Calculated properties

cyclo[C(CH3)N(CH3)SiHN(CH3)]* → cyclo[C(CH3)N(CH3)SiN(CH3)]* + H* on Ni(111) by RPBE//rev-vdW-DF2 (remark: not checked against measurements) → reaction energy (each species adsorbed separately) -0.29 eV
CH3C(CH2)CH2* → CH3C(CH)CH2* + H* on θ-CuAl2(101) (Al/Cu-terminated) by optB88-vdW//rev-vdW-DF2 (remark: not checked against measurements; the surface itself rearranges) → reaction energy (each species adsorbed separately) 0.18 eV
reaction MoHCp2* → MoH(Cp)* + (Cp)* on Mo/Si-terminated tetragonal MoSi2(110) by RPBE//rev-vdW-DF2 (remark: this method puts whole depositions too far uphill) → reaction energy (each species adsorbed separately) -0.60 eV
the reaction SiH2I2* → SiH2I* + I* on Si-terminated NiSi2(111) precovered with 6.1 I per nm², 1.15 nm² cell by RPBE//rev-vdW-DF2 (remark: not checked against measurements) → reaction energy (each species adsorbed separately) 1.05 eV
CH2CHCCH(ads) → CHCHCCH(ads) + H(ads) on the Ir(100) surface by RPBE//rev-vdW-DF2 (remark: not checked against measurements) → reaction energy (each species adsorbed separately) -0.21 eV
(101)-oriented α-cristobalite SiO2 with 4.9 single surface silanol groups per square nanometer, etch step (*O)3SiCl + HCl(g) + H2O(g) → (*O)2SiCl2 + *OH + H2O(g) (HCl breaking the Si-O back bond, with H2O as the proton's relay), 1.63 nm² supercell by HSE06-D3(BJ)//r2SCAN+rVV10 with a CCSD(T) cluster correction (remark: not checked against measurements) → reaction energy (from the separated reactants to the separated products) 1.03 eV, reaction energy (from the separated reactants to the adsorbed products, before desorption) 0.73 eV
the reaction CH3OH* → CH3* + OH* on Rh(211) precovered with 9.4 CO per nm², 1.07 nm² cell by optB88-vdW//rev-vdW-DF2 (remark: not checked against measurements; the layer rearranges into a higher form than its reference, and a lower one may exist) → reaction energy (each species adsorbed separately) 0.41 eV
*CH3CH2OH → *CH3CHOH + *H on Mo(110) predosed with oxygen to 10.7 atoms nm⁻², 1.12 nm² surface supercell by r2SCAN+rVV10//rev-vdW-DF2 (remark: not checked against measurements; the layer rearranges into a lower form than its reference; the layer has a lower arrangement that the search missed) → reaction energy (each species adsorbed separately) 0.07 eV
slab of Si(110) whose top-layer atoms are each capped with one H, etch step F(g) → F (on the site's neighbour Si), with the surface's Si-Si (the named bond) parted (the first reaction of F• near the Si-Si chain bond of (*Si)(*SiH)SiF2; once the site has reacted with 1 HF), 1.25 nm² supercell by HSE06-D3(BJ)//r2SCAN+rVV10 (remark: not checked against measurements) → reaction energy (from the separated reactants to the product) -3.03 eV
reaction Ru(dmpd)2* + O* → Ru(CH3C(CH2)CC(CH2)CH3)(dmpd)* + OH* on Ru(10-11), dmpd: 2,4-dimethylpentadienyl by RPBE//rev-vdW-DF2 (remark: this method puts whole depositions too far uphill; close to its periodic image, so may depend on the cell's size) → reaction energy (each species adsorbed separately) -1.91 eV
clean GaAs(111)B-(2×2) surface, reaction SiH4(g) → SiH3* + H* (dissociative adsorption) at two atoms of one trimer (bare As and bare As), surface cell area 1.66 nm² by ωB97M-V//r2SCAN+rVV10 (remark: not checked against measurements; other bonds change too) → reaction energy (from the separated reactants to the product) 1.18 eV
reaction Al(C2H5)2(EtCp)* → Al(C2H5)(EtCp)* + C2H5* on Al/Ru-terminated RuAl(110) by optB88-vdW//rev-vdW-DF2 (remark: this method puts whole depositions too far uphill; an adsorbate's ring lies on the surface, and has nearly left its metal) → reaction energy (each species adsorbed separately) -0.12 eV
SiF3N(CH3)2* → SiF2N(CH3)2* + F* on the Si-terminated Mo5Si3(110) surface by optB88-vdW//rev-vdW-DF2 (remark: not checked against measurements) → reaction energy (each species adsorbed separately) -0.56 eV
amorphous InGaZnO4 with 6.9 OH groups per square nanometer, reaction O-SiH2Cl* + H2O → O-SiH2(OH)* + HCl (co-reactant's ligand exchange; following O-H* + SiH2Cl2 → O-SiH2Cl* + HCl; the grafted Si is bonded to one O of the surface), surface cell area 1.16 nm² by r2SCAN+rVV10 (remark: not checked against measurements; one patch of a glass that a learned potential made; other bonds change too) → reaction energy (from the separated reactants to the separated products) 0.00 eV, reaction energy (from the separated reactants to the adsorbed products, before desorption) -0.37 eV, desorption energy of the gaseous product 0.37 eV
the reaction Ti(CH3)2Cp2* + H* → Ti(CH3)Cp2* + CH4* on Si/Ti-terminated Ti5Si3(0001) by r2SCAN+rVV10//rev-vdW-DF2 (remark: this method puts whole depositions too far uphill; run without spin, with rev-vdW-DF2's change with spin added; the program warned about an electronic state; an adsorbate's ring lies on the surface, and has nearly left its metal) → reaction energy (each species adsorbed separately) -1.12 eV
the reaction Al(dmap)(CH3)2* → Al(dmap)(CH3)* + CH3* on Al-terminated Ni2Al3(10-11), dmap: 1-dimethylamino-2-propoxide by r2SCAN+rVV10//rev-vdW-DF2 (remark: this method puts whole depositions too far uphill) → reaction energy (each species adsorbed separately) -0.80 eV
α-AlF3(01-12) + 1 AlF3, ligand transfer F* + Al(NMe2)3 → NMe2* + AlF(NMe2)2, which hands NMe2 to the added Al atom (originally bonded to 5 F), surface unit cell of 1.92 nm² by RPBE//r2SCAN+rVV10 (remark: not checked against measurements; the product has a lower form) → reaction energy (from the most strongly bound state found to the separated products) 1.12 eV
Al(CH3)3I* + ZrI3* → Al(CH3)2I* + Zr(CH3)I3* on the Al-terminated D023 ZrAl3(110) surface by rev-vdW-DF2 (remark: this method puts whole depositions too far uphill; an adsorbate has partly split) → reaction energy (each species adsorbed separately) -0.75 eV
the reaction AlI* → Al* + I* on Al-terminated NiAl(100) by optB88-vdW//rev-vdW-DF2 (remark: this method puts whole depositions too far uphill) → reaction energy (each species adsorbed separately) -0.44 eV
Ge(100)(2×1) with two Br atoms per dimer (one on each Ge), etch step (*Ge)GeBr3 + HBr(g) → *GeH + GeBr4(g) (HBr breaking the last Ge-Ge back bond; once the site has reacted with 2 HBr), 1.28 nm² supercell by rev-vdW-DF2//r2SCAN+rVV10 (remark: not checked against measurements; includes the strain of a crowded layer; may include the relief of strain in an etched pit) → reaction energy (from the separated reactants to the separated products) -0.78 eV, reaction energy (from the separated reactants to the adsorbed products, before desorption) -1.22 eV, desorption energy of the gaseous product 0.45 eV
loss of one H atom from adsorbed Hf(NH2)Br2 to the Hf/N-terminated HfN(100) surface, leaving Hf(NH)Br2* and H* by optB88-vdW//rev-vdW-DF2 (remark: this method puts whole depositions too far uphill) → reaction energy (each species adsorbed separately) -0.47 eV
scission of a ring bond in cyclo[CCHCHCHCH]*, yielding CHCHCHCHC*, on Pt(111) by RPBE//rev-vdW-DF2 (remark: not checked against measurements) → reaction energy (each species adsorbed separately) -0.45 eV
bare GaP(110) surface, reaction Te (adatom) + P (top layer) → Te (top layer) + P (adatom) (an adatom's exchange into the top layer), surface cell area 1.25 nm² by rev-vdW-DF2//r2SCAN+rVV10 (remark: not checked against measurements) → reaction energy 0.45 eV
hydroxylated α-phase Al2O3(0001) at 15.3 bridging OH per nm², reaction O-H* + (O)2TaCl3* → (O)3TaCl2* + HCl (later ligand exchange; following O-H* + TaCl5 → O-TaCl4* + HCl and then O-H* + O-TaCl4* → (O)2TaCl3* + HCl; the grafted Ta is bonded to two O and one OH of the surface), 1.37 nm² surface cell by HSE06-D3(BJ)//r2SCAN+rVV10 (remark: not checked against measurements) → reaction energy (to the separated products) 1.46 eV, reaction energy (to the adsorbed products, before desorption) 0.92 eV, desorption energy of the gaseous product 0.54 eV